Computed values

Within DFT-r2SCAN, Y5TeS4 [C2/m] is found to have a DOS at EF with SOC of 0.45 per eV per atom.